{"compound": "adsorbed CCHCHCC on Si-terminated Mo₅Si₃(110)", "method": "RPBE//rev-vdW-DF2", "remark": "the same calculation in rev-vdW-DF2 missed its lab check", "formation energy ΔEf with respect to gaseous CH₄ and H₂ [eV]": 8.22}
{"compound": "C2 adsorbed on Al/Cu-terminated θ-CuAl₂(101)", "method": "optB88-vdW//rev-vdW-DF2", "remark": "the same calculation in rev-vdW-DF2 missed its lab check; the surface itself rearranges", "formation energy ΔEf with respect to gaseous CH₄ and H₂ [eV]": 4.07}
{"compound": "Al(N(CH3)2)3Cl adsorbed on Al/Cu-terminated η2-CuAl(001) (axes b < c < a)", "method": "rev-vdW-DF2", "remark": "this method missed its lab check", "formation energy relative to Al(s), CH₄(g), NH₃(g), HCl(g) and H₂(g) [eV]": -0.08}
{"compound": "interstitial B near the interface of amorphous HfO2 on amorphous In3GaZn2O8", "system": "0.7 Å into the amorphous HfO2 from interface 2, Fermi level at the VBM of amorphous In3GaZn2O8, against α-rhombohedral B", "method": "DFT (r2SCAN)", "remark": "one site in one model; not checked against measurements", "E^f (q = +3) [eV]": -7.24}
{"compound": "Sc(CH3NCH2)(N(CH3)2) adsorbed on Sc/Si-terminated ScSi(010) (axes c < a < b)", "method": "r2SCAN+rVV10//rev-vdW-DF2", "remark": "the same calculation in rev-vdW-DF2 missed its lab check", "ΔEf [Sc(s), CH₄(g), NH₃(g), H₂(g) reference] [eV]": 1.23}
{"compound": "Mo_Si substitutional defect near the interface of amorphous SiO₂ on 1L MoS₂", "system": "5.3 Å into the amorphous SiO2 from interface 2, at a site bonded to 4 O, Fermi level at the VBM of monolayer MoS2, against bcc Mo and Si", "method": "HSE06+D3(BJ)", "remark": "one site in one model; a hybrid's energy for a metal is a doubtful reference; not checked against measurements", "E^f (q = +1) [eV]": 4.73, "E^f (q = 0) [eV]": 5.43}
{"compound": "SiH₃SiH₂ adsorbate on RuSi(110) in the CsCl structure, terminated by both Ru and Si, carrying 12.3 preadsorbed O per nm²", "system": "0.97 nm² surface supercell", "method": "rev-vdW-DF2", "remark": "this method missed its lab check on clean surfaces; the surface itself rearranges; the layer rearranges into a lower form than its reference; the search may have missed a lower arrangement of the layer; may include a further rebuilding of the surface", "formation energy ΔEf with respect to gaseous SiH₄ and H₂ [eV]": -0.24}
{"compound": "interstitial O defect in the near-interface region of a HfO₂/SiO₂/Si₀.₅Ge₀.₅(001) stack with the Si₀.₅Ge₀.₅ strained to match Si", "system": "0.1 Å into the amorphous SiO2 from interface 1, the upper (001) face of Si0.5Ge0.5 against SiO2, bonded to 2 Si at charge 0, bonded to 2 Si at charge -2, Fermi level at the VBM of Si0.5Ge0.5, against O2 molecules", "method": "HISS", "remark": "one site in one model; the defect moves or rebonds away from this site; not converged with the cell's size; not checked against measurements", "E^f (q = 0) [eV]": -4.19, "E^f (q = -1) [eV]": -1.85}
{"compound": "nitrogen substituting for oxygen near the interface of amorphous HfO₂ on amorphous SiO₂", "system": "1.3 Å into the amorphous HfO2 from interface 1, at a site bonded to 3 Hf, Fermi level at the VBM of amorphous HfO2, against N2 molecules and O2 molecules", "method": "hybrid DFT (HSE06)", "remark": "one site in one model; includes a wider rearrangement of the stack; not converged with the cell's size; an unsure charge correction; not checked against measurements", "E^f (q = +5) [eV]": -4.16}
{"compound": "Al(acac) adsorbed on the (111) surface of Pt", "system": "acac: acetylacetonate", "method": "RPBE//rev-vdW-DF2", "remark": "the same calculation in rev-vdW-DF2 missed its lab check", "ΔEf [Al(s), CH₄(g), H₂O(g), H₂(g) reference] [eV]": 2.99}
{"compound": "OOH adsorbed on Ir(111) precovered with 9.7 O per nm²", "system": "1.03 nm² cell", "method": "optB88-vdW//rev-vdW-DF2", "remark": "the same calculation in rev-vdW-DF2 missed its lab check on clean surfaces; the layer rearranges into a higher form than its reference, and a lower one may exist; the search may have missed a lower arrangement of the layer", "formation energy ΔEf with respect to gaseous H₂O and H₂ [eV]": 3.56}
{"compound": "W on Ga's site near the interface of amorphous HfO2 on amorphous InGa3Zn2O8", "system": "0.9 Å into the amorphous InGa3Zn2O8 from interface 2, at a site bonded to 4 O, Fermi level at the VBM of amorphous InGa3Zn2O8, against bcc W and α-Ga", "method": "HISS", "remark": "one site in one model; a charge may be bound only by the small cell; a hybrid's energy for a metal is a doubtful reference; not checked against measurements", "E^f (q = -1) [eV]": 7.74}
{"compound": "HCOO(ads) on Rh(111) with an initial EtCp coverage of 1.9 per nm²", "system": "1.57 nm² surface supercell", "method": "RPBE//rev-vdW-DF2", "remark": "the same calculation in rev-vdW-DF2 missed its lab check on clean surfaces", "reaction energy to form it from the gases H₂O, CH₄ and H₂ [eV]": 1.97}
{"compound": "fluorine-on-oxygen substitutional defect in amorphous indium-gallium-zinc oxide (In:Ga:Zn molar ratio of 1:4:1)", "system": "O site originally coordinated by two Ga (1.82, 1.83 Å) and one Zn (2.02 Å), Fermi level at the CBM, referenced to ½F₂ and ½O₂", "method": "hybrid DFT (HSE06)", "remark": "a learned potential made the glass; not checked against measurements; one site in one model; it settled at another place or with other bonds; includes a lasting rearrangement of the glass", "defect formation energy E^f[X^q] for q = +1 [eV]": -0.47}
{"compound": "near-interfacial O_i defect in the SiO₂-on-Si(001) structure (model #2)", "system": "5.7 Å into the amorphous SiO2 from interface 2, bonded to 1 O + 1 Si at charge 0, bonded to 2 Si at charge -2, Fermi level at the VBM of Si, against O2 molecules", "method": "hybrid DFT (HSE06)", "remark": "one site in one model; not checked against measurements", "E^f (q = 0) [eV]": 1.61, "E^f (q = -1) [eV]": 2.60, "E^f (q = -2) [eV]": 2.99}
{"compound": "interstitial O near the interface of SiO2 on Si0.5Ge0.5(001) strained to Si", "system": "3.7 Å into the amorphous SiO2 from interface 2, bonded to 1 O + 1 Si at charge 0, bonded to 2 Si at charge -2, Fermi level at the VBM of Si0.5Ge0.5, against O2 molecules", "method": "HISS", "remark": "one site in one model; not checked against measurements", "E^f (q = 0) [eV]": 1.45}
{"compound": "V_O defect in the interface region of a-ZrO₂ on a-Al₂O₃", "system": "2.0 Å into the amorphous ZrO₂ from interface 1, site bonded to 3 Zr, EF at the VBM of amorphous ZrO₂, vs. O₂ molecules", "method": "DFT (r2SCAN)", "remark": "one site in one model; not converged with the cell's size; not checked against measurements", "E^f (q = -1) [eV]": 10.13}
{"compound": "CH₂CHCO on Ni(111)", "method": "rev-vdW-DF2", "remark": "this method missed its lab check", "reaction energy to form it from the gases CH₄, H₂O and H₂ [eV]": 3.26}
{"compound": "CH2CHCCH2 adsorbed on Mo(110) precovered with 8.0 O per nm²", "system": "1.12 nm² cell", "method": "RPBE//rev-vdW-DF2", "remark": "the same calculation in rev-vdW-DF2 missed its lab check on clean surfaces; the layer rearranges into a higher form than its reference, and a lower one may exist", "formation energy ΔEf with respect to gaseous CH₄ and H₂ [eV]": 4.82, "adsorption energy relative to that on the clean surface (positive = destabilized) [eV]": 1.20}
{"compound": "O_As near the interface of Al₂O₃ on In₀.₅Ga₀.₅As(001) with As termination", "system": "7.3 Å into the In0.5Ga0.5As from interface 1, the upper As-terminated (001) face of In0.5Ga0.5As against Al2O3, at a site bonded to 2 Ga + 2 In, Fermi level at the VBM of In0.5Ga0.5As, against O2 molecules and grey As", "method": "HISS", "remark": "one site in one model; not checked against measurements", "E^f (q = +1) [eV]": -0.89, "E^f (q = 0) [eV]": 0.17, "E^f (q = -1) [eV]": 0.76}
{"compound": "low-density a-InGaZnO₄ (4.75 g/cm³) with interstitial F", "system": "site where it relaxes to a fluoride ion in charge state -1, F coordinated to two Zn atoms at 1.96 and 2.29 Å, EF at the CBM, relative to ½F₂", "method": "HSE06 (relaxed in HSE06)", "remark": "a learned potential made the glass; not checked against measurements; one site in one model", "defect formation energy E^f[X^q] for q = -1 [eV]": -3.66}
{"compound": "W(CH₃)Br₄ on W(110)", "method": "RPBE//rev-vdW-DF2", "remark": "the same calculation in rev-vdW-DF2 missed its lab check; some starts fell apart, so it may be short-lived", "ΔEf [W(s), HBr(g), CH₄(g), H₂(g) reference] [eV]": -2.98}
{"compound": "CHOH adsorbate on Ru(0001) with a preadsorbed chd density of 1.3 nm⁻²", "system": "1.59 nm² cell, chd: 1,3-cyclohexadiene", "method": "rev-vdW-DF2", "remark": "this method missed its lab check on clean surfaces; an adsorbed state may be short-lived; the search may have missed a lower arrangement of the layer", "reaction energy to form it from the gases CH₄, H₂O and H₂ [eV]": 1.16}
{"compound": "interstitial H near the interface of SiO2 on the polar faces of GaN", "system": "1.6 Å into the amorphous SiO2 from interface 1, the Ga face, (0001), of GaN against SiO2, bonded to 1 O at charge +1, bonded to 1 Ga at charge -1, Fermi level at the VBM of GaN, against H2 molecules", "method": "HISS", "remark": "one site in one model; the H stays a proton, with its electrons on the stack's own atoms; not checked against measurements", "E^f (q = 0) [eV]": 0.54}